Computed values

WTiS3Se (P3m1), P = 6 GPa / GFN1-xTB (tight binding) / density of states within about 0.2 eV of the Fermi level: 0.538 states/eV per atom
NiRu (R-3m), cell parameters taken from NiCu / DFT-r2SCAN / density of states within about 0.2 eV of the Fermi level: 0.996 states/eV per atom / mean Fermi velocity: 4.616 10⁵ m/s / largest spin moment on one atom: 0.000 μB
Y2Mn2N3Cl3 (P-6m2) / PBE+U / density of states within about 0.2 eV of the Fermi level: 0.189 states/eV per atom / largest spin moment on one atom: 4.463 μB
rock-salt CdTe / DFT-PBEsol / density of states within about 0.2 eV of the Fermi level: 0.437 states/eV per atom / mean Fermi velocity: 5.815 10⁵ m/s
TiWNi4 (C2/m), +2% (010) biaxial strain, out-of-plane dimension fixed / DFT-PBE / density of states within about 0.2 eV of the Fermi level: 0.698 states/eV per atom / energy relative to the unstrained cell: 13.54 meV/atom / mean in-plane stress, positive in tension: 8.636 GPa
AgAl (R-3m), cell parameters taken from InAl / PW91 / density of states within about 0.2 eV of the Fermi level: 0.413 states/eV per atom / mean Fermi velocity: 10.09 10⁵ m/s
ReSSe (P63mc), P = 1 GPa / DFT (LDA) / density of states within about 0.2 eV of the Fermi level: 0.888 states/eV per atom
bcc Ru / AM05 / density of states within about 0.2 eV of the Fermi level: 1.853 states/eV per atom / mean Fermi velocity: 3.844 10⁵ m/s / energy relative to the hcp structure: 665.4 meV/atom
Sn3CdO4 (Amm2) / DFT-PBE / density of states within about 0.2 eV of the Fermi level: 0.059 states/eV per atom
AgCuAl (C2/m), (001)-plane biaxial strain: +3% / DFT-r2SCAN / density of states within about 0.2 eV of the Fermi level: 0.226 states/eV per atom / mean in-plane stress, positive in tension: -0.053 GPa
RuCuTi2 (P4/mmm), cell parameters taken from RuCuAl2 / DFT-PBE / density of states within about 0.2 eV of the Fermi level: 0.881 states/eV per atom / mean Fermi velocity: 2.805 10⁵ m/s
Fe3In (Pm-3m) / PW91 / density of states within about 0.2 eV of the Fermi level: 0.512 states/eV per atom / mean Fermi velocity: 2.938 10⁵ m/s / spin polarisation near the Fermi level: -57.25 % / largest spin moment on one atom: 2.448 μB
GeZn2PSb (P4mm), P = 1.5 GPa / DFT-PBEsol / density of states within about 0.2 eV of the Fermi level: 0.335 states/eV per atom
ZrSeTe (P3m1) / LDA (VWN) / density of states within about 0.2 eV of the Fermi level: 0.270 states/eV per atom / mean Fermi velocity: 4.247 10⁵ m/s
InGa3N2As2 (Pm), P = 12 GPa / MS2 / density of states within about 0.2 eV of the Fermi level: 0.100 states/eV per atom
Ti2CdPb (Pmmm), (001)-plane biaxial strain: +0.75% / DFT-PBE / density of states within about 0.2 eV of the Fermi level: 0.871 states/eV per atom / mean Fermi velocity: 3.049 10⁵ m/s / energy relative to the unstrained cell: 1.141 meV/atom / mean in-plane stress, positive in tension: 1.242 GPa
HfCrN2 (P4/mmm) / LAK / density of states within about 0.2 eV of the Fermi level: 0.311 states/eV per atom / mean Fermi velocity: 6.098 10⁵ m/s / spin polarisation near the Fermi level: 38.39 % / largest spin moment on one atom: 3.049 μB
CsBi2 (Fd-3m) / DFT-r2SCAN (remark: doubtful: the k-mesh, or the interpolation on it, may be too coarse) / density of states within about 0.2 eV of the Fermi level: 0.682 states/eV per atom
AuCu3-type LaPd3 / DFT-PBEsol / density of states within about 0.2 eV of the Fermi level: 0.238 states/eV per atom / mean Fermi velocity: 7.483 10⁵ m/s / shear modulus (Hill average): 53.73 GPa / Young's modulus (Hill average): 141.6 GPa / elastic constant C11: 193.5 GPa / elastic constant C12: 97.62 GPa
MoN (P63mc) / WC (remark: doubtful) / density of states within about 0.2 eV of the Fermi level: 0.710 states/eV per atom / mean Fermi velocity: 3.788 10⁵ m/s
1T-WS2 (P-3m1) / r²SCAN+rVV10 / density of states within about 0.2 eV of the Fermi level: 0.355 states/eV per atom / mean Fermi velocity: 4.612 10⁵ m/s
VWN2 (Pmm2) / DFT-r2SCAN / density of states within about 0.2 eV of the Fermi level: 0.478 states/eV per atom / mean Fermi velocity: 3.990 10⁵ m/s
GaNbCGe (P3m1), at 1.5 GPa / DFT-PBE / density of states within about 0.2 eV of the Fermi level: 0.427 states/eV per atom
BiP (P-6m2) / DFT-r2SCAN / density of states within about 0.2 eV of the Fermi level: 0.451 states/eV per atom / energy relative to the R3m structure: 232.9 meV/atom